DFT results

Crystal	System	Method	Remark	Result
H2O adsorbed on bare tetragonal SrTiO3(001), TiO2-ended	coverage 0.83 per nm², intact	RPBE-D3//r2SCAN+rVV10	the real surface's reconstruction is left out	adsorption energy (negative if bound) -0.75 eV
CO adsorbed on Cl-terminated Si(100)-(2×1) with one Cl per dimer atom	molecular adsorption, coverage 0.85 nm⁻²	RPBE-D3//r2SCAN+rVV10	not checked against measurements	adsorption energy (negative if bound) -0.10 eV
HfCp2Cl2 adsorbed on amorphous SiO2 with 4.1 F per nm²	molecular adsorption, coverage 0.69 nm⁻²	ωB97M-V//r2SCAN+rVV10	not checked against measurements; one small patch, and a learned potential made the glass; the surface is metastable, as it has a lower form	adsorption energy (negative if bound) -0.84 eV
H₂ adsorbate on Cu(111)	-	optB88-vdW//rev-vdW-DF2	the same calculation in rev-vdW-DF2 missed its lab check	adsorption energy (negative if bound) -0.05 eV
SiH3N(CH3)2 adsorbed on Si-terminated C54-TiSi2(111)	-	optB88-vdW//rev-vdW-DF2	the same calculation in rev-vdW-DF2 missed its lab check; some starts fell apart, so it may be short-lived	adsorption energy (negative if bound) -0.96 eV; formation energy (against CH4(g), NH3(g), SiH4(g) and H2(g)) 0.62 eV
HCHO adspecies on the Al termination of RuAl(100)	-	r2SCAN+rVV10//rev-vdW-DF2	the same calculation in rev-vdW-DF2 missed its lab check	adsorption energy (negative if bound) -1.84 eV; formation energy (against CH4(g), H2O(g) and H2(g)) 0.77 eV
SiH₂/NH-terminated TiN(111), NH filling the next N layer	molecular adsorption, coverage 1.08 nm⁻²	r2SCAN+rVV10	not checked against measurements; an idealized termination	adsorption energy (negative if bound) -3.15 eV
SiH4 adsorbed on bare monoclinic HfO2(001)	coverage 0.95 per nm², intact	ωB97M-V//r2SCAN+rVV10	not checked against measurements; the surface is metastable, as it has a lower form; at best metastable, as a reacted form is lower in r2SCAN+rVV10; a bond of the surface opens	adsorption energy (negative if bound) -1.51 eV
AlCl3 adsorbed on bare Cu2O(111)	coverage 0.81 per nm², intact	HSE06-D3//r2SCAN+rVV10	not checked against measurements; distant slab atoms move, so it may depend on the cell's size; counts from the monomer, though the vapour can be largely dimers; the surface is metastable, as it has a lower form	adsorption energy (negative if bound) -3.93 eV
CH₄/monolayer MoS₂, freestanding	molecular adsorption, coverage 0.72 nm⁻²	r2SCAN+rVV10	not checked against measurements	adsorption energy (negative if bound) -0.12 eV
AlCl₂I on Al/Sc-terminated Al₃Sc(111)	-	optB88-vdW//rev-vdW-DF2	the same calculation in rev-vdW-DF2 missed its lab check; some starts fell apart, so it may be short-lived	adsorption energy (negative if bound) -2.21 eV; formation energy (against Al(s), HCl(g), HI(g) and H2(g)) -5.37 eV
SiCl₄ adsorbed on the Ir(111)(2×2)-O surface with O in fcc hollows at 1/4 ML	molecular adsorption, coverage 0.98 nm⁻²	vdW-DF2	not checked against measurements; at best metastable, as a reacted form is lower in r2SCAN+rVV10	adsorption energy (negative if bound) -0.46 eV
AlMe3 adsorbed on fluorinated wurtzite ZnO(0001), with 5.6 bridging F per nm²	molecular adsorption, coverage 0.92 nm⁻²	RPBE-D3//r2SCAN+rVV10	not checked against measurements; the slab has an unscreened polarization field; counts from the monomer, though the vapour can be largely dimers; at best metastable, as a reacted form is lower in r2SCAN+rVV10; a bond of the surface opens	adsorption energy (negative if bound) -1.80 eV
Cl2 adsorbed on β-Si3N4(0001) with 6.0 F and 6.0 NH per nm²	coverage 0.67 per nm², intact	RPBE-D3//r2SCAN+rVV10	not checked against measurements	adsorption energy (negative if bound) -0.27 eV
SiCl₄ adspecies on the Si termination of CoSi₂(111)	-	optB88-vdW//rev-vdW-DF2	the same calculation in rev-vdW-DF2 missed its lab check	adsorption energy (negative if bound) -0.51 eV; formation energy (against HCl(g), SiH4(g) and H2(g)) -3.77 eV
cyclo[C(CH2CH3)(SiI3)CHCHCHCH] adsorbed on Ru/Si-terminated CsCl-type RuSi(110)	-	optB88-vdW//rev-vdW-DF2	the same calculation in rev-vdW-DF2 missed its lab check	adsorption energy (negative if bound) -1.47 eV; formation energy (against CH4(g), SiH4(g), HI(g) and H2(g)) 3.43 eV